DFT results

Al3Sc (Pm-3m), freestanding [100]-oriented nanowire, 0.46 nm in diameter,, wire stoichiometry Al3Sc, 4 atoms in the 1D unit cell, temperature 300 K, axial current flow; PBEsol on rescaled r²SCAN geometries (remark: not checked against measurements); ballistic conductance (Fermi level shifted by -0.2 eV) 2.83 G₀; ballistic conductance (Fermi level shifted by -0.1 eV) 2.42 G₀; ballistic conductance (Fermi level shifted by +0.1 eV) 1.89 G₀; ballistic conductance (Fermi level shifted by +0.2 eV) 1.55 G₀
amorphous SiO2 (4.1 OH/nm²), etch step (*O)SiF3 + HCl(g) → *OH + SiClF3(g) (HCl breaking the last Si-O back bond; once the site has reacted with 2 HF), initial Si site coordination: 3 F at 1.56/1.57/1.57 Å + 1 O at 1.60 Å, A_cell = 1.45 nm²; r²SCAN+rVV10 (remark: one patch of a glass that a learned potential made; one site of one small amorphous model; the surface is metastable, as it has a lower form); length of the new O-H bond in the product 0.97 Å
gas-phase dissociative ionization e⁻ + FeCp(NH2) → Fe(NH2)⁺ + Cp + 2 e⁻; ωB97M-V//ωB97X-D3(BJ) (remark: not checked against measurements); thermochemical threshold energy at 0 K 10.78 eV
Cl in place of one Al atom in the top plane of the Al-terminated RuAl(100) surface; rev-vdW-DF2 (remark: this method missed its lab check on pure metals; metastable, as the impurity lies over 1 eV lower away from the site); substitution energy (Cl taken from gaseous HCl minus ½ H2, Al returned to solid Al) 2.15 eV; segregation energy (from the like site 5.8 Å deep, negative if this site is favored) -2.59 eV
aqueous In-As scission with OH⁻ as the etching species (In(OH)2(H2O)-AsH2 cluster for InAs), 3 extra explicit H2O, [etchant] = 1 M, hydrolysis pathway; ωB97M-V/SMD//B3LYP-D4 (remark: this method missed its lab check; includes the metal's uptake of water; the metal may hold too few waters); Gibbs energy of the reactant complex relative to the separated reactants (25 °C) -35.9 kJ/mol; Gibbs energy of the intermediate relative to the separated reactants (with the bond broken and no new group other than water on the metal, 25 °C) 61.5 kJ/mol; Gibbs energy of the second transition state relative to the separated reactants (H transfer, 25 °C) 74.5 kJ/mol; Gibbs energy of the product complex relative to the separated reactants (25 °C) 9.3 kJ/mol
silicon interstitial in amorphous Ru70Ta30, seeded in the largest open-volume sites and relaxed, site-averaged; r²SCAN (remark: this method missed its lab check; a learned potential made the glass; other atoms move most in some hops; single hops understate the barrier to diffusion); barrier of the easiest single hop 1.12 eV
Hf0.5Zr0.5O2:Ti (6.25 cat%) in the monoclinic P21/c phase, fully relaxed, single Hf15Zr15Ti2O64 SQS; HSE06 (remark: not checked against measurements); shortest edge of the pseudocubic cell 5.119 Å; middle edge of the pseudocubic cell 5.165 Å; longest edge of the pseudocubic cell 5.304 Å
potassium interstitial in amorphous CaMgSi2O6, in charge state 0, mean value across supercells; PBEsol on r²SCAN geometries (remark: not checked against measurements; a learned potential made the glass; charge or spin leaves the guest in some cells); barrier to migrate 10 Å from its lowest site 2.15 eV
gas-phase reaction NbI5 + NH3 → NbI4(NH2) + HI; CCSD(T)//ωB97M-V (remark: not checked against measurements; the barrier from the reactants' complex may be much higher); activation enthalpy at 298 K (one step, from separated reactants) 37.7 kJ/mol
ZrO2 + 3.12 at.% Te (cation basis), orthorhombic Pbca, antipolar, fully relaxed, single Zr31TeO64 SQS; r²SCAN (remark: not checked against measurements); shortest edge of the pseudocubic cell 5.056 Å; middle edge of the pseudocubic cell 5.108 Å; longest edge of the pseudocubic cell 5.278 Å
the gas-phase abstraction MoH2Cp2 + O → MoHCp2 + OH; r²SCAN-D4//ωB97X-D3(BJ) (remark: the same calculation in ωB97M-V missed its lab check on transition metals' reaction enthalpies); reaction enthalpy at 298 K -154.4 kJ/mol
the gas-phase reaction CH3C(O)OH + Si(CH3)(OSiH3)3 → CH4 + Si(OSiH3)3(OC(O)(CH3)), second reactant: a molecular model of a methyl; surface modeled: a low-k organosilicate; ωB97M-V//ωB97X-D3(BJ) (remark: not checked against measurements); reaction enthalpy at 298 K -108.3 kJ/mol; Gibbs energy of reaction at 100 °C and 1 bar -94.0 kJ/mol; Gibbs energy of reaction at 200 °C and 1 bar -89.9 kJ/mol; Gibbs energy of reaction at 300 °C and 1 bar -85.9 kJ/mol; Gibbs energy of reaction at 400 °C and 1 bar -81.7 kJ/mol
InGaZnO4 (P2/m), Si_Ga, row-ordered Ga/Zn, charge state +1; r²SCAN; Bader charge of O (one atom 1.6 Å from the defect's centre) -1.51 e; Bader charge of O (mean over 3 atoms 1.7 Å from the defect's centre) -1.49 e; Bader charge of O (one atom 2.6 Å from the defect's centre) -1.29 e; Bader charge of Ga (mean over 2 atoms 3.3 Å from the defect's centre) 1.93 e; Bader charge of Zn (mean over 4 atoms 3.3 Å from the defect's centre) 1.34 e; Bader charge of In (mean over 3 atoms 3.5 Å from the defect's centre) 1.95 e
tetragonal (P42/nmc) Hf0.5Zr0.5O2 with Ce on 6.25% of the cation sites, stress-free, one quasi-random Hf15Zr15Ce2O64 cell; r²SCAN+rVV10; density 8.243 g/cm³; effective polar phonon frequency 181 cm-1
reaction Si2Cl6* → 2 SiCl3* on Ni-terminated δ-Ni2Si(100) (axes b < a < c); RPBE//rev-vdW-DF2 (remark: not checked against measurements); reaction energy (each species adsorbed separately) -1.87 eV
monoclinic HfO2(-111) fluorinated to 18.3 F atoms/nm², surface Hf atom (bonded to 4 O and 4 F; 2.4 Å below the adsorbate-free surface's top heavy atom; one of 3 alike) beside intact adsorbed SiMe3(NMe2), coverage 0.76 × 10¹⁴ cm⁻²; r²SCAN ΔSCF on r²SCAN+rVV10 geometries (remark: its lab check passed, but had no case like this; the surface is metastable, as it has a lower form; its calibration, in a metal, may not carry over; a bond of the surface opens; less sure for a transition metal in a compound); core-level Hf 4f7/2 binding energy (from the vacuum level of the adsorbate-free surface, calibrated to one measured line) 24.68 eV
isolated neutral Ca–V diatomic system, lowest-energy electronic solution found, vs. two non-interacting atoms; scalar-relativistic ωB97M-V (remark: not checked against measurements); interaction energy (0.5 Å apart) 919.4 eV; interaction energy (0.6 Å apart) 538.0 eV; interaction energy (0.7 Å apart) 307.5 eV; interaction energy (0.8 Å apart) 180.6 eV; interaction energy (0.9 Å apart) 114.4 eV; interaction energy (1 Å apart) 75.04 eV
free-standing (001) slab of tetragonal (P42/nmc) Hf0.5Zr0.5O2 with 4 cation layers, indexed on a 3.6 × 3.6 × 5.2 Å cell, Hf and Zr in alternate planes, in-plane lattice relaxed, with areas as cut, bare; r²SCAN+rVV10 (remark: not checked against measurements; the film left that phase as it relaxed, and what it became depends on the search); effective coordination number in cation layer 1 (counted from the surface, mean of both faces) 5.2; effective coordination number in cation layer 2 (counted from the surface, mean of both faces) 6.2
isolated neutral Kr–Lu diatomic system, lowest-energy electronic solution found, vs. two non-interacting atoms; scalar-relativistic Hartree-Fock (remark: not checked against measurements); interaction energy (1.4 Å apart) 48.67 eV; interaction energy (1.5 Å apart) 34.57 eV; interaction energy (1.6 Å apart) 24.68 eV; interaction energy (1.8 Å apart) 12.61 eV; interaction energy (2 Å apart) 6.530 eV; interaction energy (2.2 Å apart) 3.517 eV
isolated neutral S–Cs diatomic system, lowest-energy electronic solution found, vs. two non-interacting atoms; scalar-relativistic Hartree-Fock (remark: not checked against measurements); interaction energy (0.6 Å apart) 941.0 eV; interaction energy (0.7 Å apart) 572.2 eV; interaction energy (0.8 Å apart) 369.2 eV; interaction energy (0.9 Å apart) 251.1 eV; interaction energy (1 Å apart) 174.6 eV; interaction energy (1.1 Å apart) 121.9 eV
initially bare Si(100), with buckled dimers (p(2×2)), then modified (added F: 10.2 per nm²), recoil ejection of SiF2 from the surface, kick along the outward normal to the group SiF2 as a whole, which has 2 Si-Si bonds to the surface and whose Si lies 1.49 Å below the highest atom, 1.18 nm² cell at 0 K; r²SCAN molecular dynamics (remark: not checked against measurements); outward kinetic energy left to the SiF2 once it has escaped (estimated after a recoil of 5.413 eV) 0.40 eV
PH3 adsorbed on bare θ-TaN(0001), ending in Ta, coverage 1.12 per nm², reacted: split into PH (on Ta) and 2 × H (on Ta), 2 P-H bonds opened; rev-vdW-DF2 (remark: the same calculation in r2SCAN+rVV10 missed its lab check; the surface is metastable, as it has a lower form; other products may be lower); reactive adsorption energy from the gas (negative if exothermic) -5.27 eV
bare Pnma-NiSi(010) (shortest cell edge along b), C atom (bonded to H and 2 C; one of 2 alike) of intact adsorbed MgCp2, coverage 0.89 × 10¹⁴ cm⁻²; PBEsol ΔSCF on r²SCAN+rVV10 geometries (remark: its lab check passed, but had no case like this; the thin slab distorts; the surface is metastable, as it has a lower form; partly dissociated, with a bond stretched by over 18%; at best metastable, as a reacted form is lower); core-level C 1s binding energy (from the Fermi level, calibrated to one measured line) 284.42 eV
gaseous ReI5, name: rhenium pentaiodide; PBE0-D3(BJ)//ωB97X-D3(BJ) (remark: the singlet is spin-contaminated, so the true gap is probably about twice this); electronic energy of the singlet relative to the triplet 0.28 eV
Al(CH3CH(CH2)CH3)F2 adsorbed on Al/Rh-terminated RhAl(110); detailed balance with unit sticking on RPBE//rev-vdW-DF2 (remark: the same calculation in rev-vdW-DF2 missed its lab check on binding energies); log10 of the desorption rate constant in s⁻¹ (200 °C) 8.4; log10 of the desorption rate constant in s⁻¹ (300 °C) 10.1; log10 of the desorption rate constant in s⁻¹ (400 °C) 11.3
β-Si3N4(0001) (6.0 NH2/nm², 6.0 NH/nm²), Cl atom (in Cl3Zr; bonded to Zr) of the adsorbed product of the step N-H* + ZrCl4 → N-ZrCl3* + HCl, coverage 0.67 × 10¹⁴ cm⁻²; r²SCAN ΔSCF on r²SCAN+rVV10 geometries (remark: not checked against measurements; the product may have lower forms); core-level Cl 2p3/2 binding-energy shift (relative to Cl bonded to Zr in gaseous ZrCl4) -3.95 eV; initial-state part of the Cl 2p3/2 shift (relative to Cl bonded to Zr in gaseous ZrCl4) -2.86 eV; final-state (screening) part of the Cl 2p3/2 shift (relative to Cl bonded to Zr in gaseous ZrCl4) -1.09 eV
Mo(100) surface carrying 15.2 adsorbed fluorine atoms per nm², with no termination before adsorption, 0.79 nm^2 surface supercell; r²SCAN+rVV10 (remark: r2SCAN+rVV10's magnetism here may be an artefact); number of broken back bonds in the cell 0.0
Rh (Fm-3m), Ir_Rh at the ISF on the (111) plane; r²SCAN (remark: not checked against measurements); segregation energy (on the site nearest the fault plane, negative if bound) 0.017 eV; segregation energy (on the lowest site near the fault, negative if bound) 0.000 eV
[SnCl2(OH)]− in water, trigonal-pyramidal geometry, singlet state; ωB97M-V/SMD//B3LYP-D4 with no outer waters; intrinsic atomic orbital charge on Sn 0.87 e; mean intrinsic atomic orbital charge per Cl ligand -0.62 e; intrinsic atomic orbital charge on the hydroxide ligand -0.63 e; intrinsic atomic orbital charge on the most positive H 0.370 e
free-standing (110) slab of tetragonal (P42/nmc) ZrO2 with 2 cation layers, 2 adsorbed H2O per face per 26 Å² surface unit cell, indices based on a 3.6 × 3.6 × 5.2 Å unit cell; HSE06 on r²SCAN+rVV10 geometries (remark: not checked against measurements; the bare film was held to its symmetry; sensitive to the arrangement of H); change in ionisation energy from the bare film (from the bulk band edge, mean of both faces) -1.49 eV
the gas-phase reaction AsMe2(SH) → AsMe2 + SH; CCSD(T)//PBE0-D3(BJ) (remark: not checked against measurements); bond dissociation enthalpy at 298 K 266.6 kJ/mol
amorphous indium gallium zinc oxide with an atomic ratio of In:Ga:Zn = 4:1:1, O atom (neighbours In at 2.06 Å (which has 5 O), In at 2.12 Å (5 O), In at 2.14 Å (5 O); 2.24 Å from the defect) at an O vacancy (charge +2; the missing O was bonded to 4 In; nearest metals In at 2.3 Å, In at 2.3 Å, In at 2.5 Å, In at 2.6 Å and Ga at 3.7 Å), broadened by 1 eV, energy scale aligned to the experimental peak of ZnO; r²SCAN with a full core hole (remark: not checked against measurements; a learned potential made the glass); peak cross-section of the O K-edge absorption (1st of 3 peaks) 1.15 Mb; peak cross-section of the O K-edge absorption (2nd of 3 peaks) 0.69 Mb; peak cross-section of the O K-edge absorption (3rd of 3 peaks) 0.52 Mb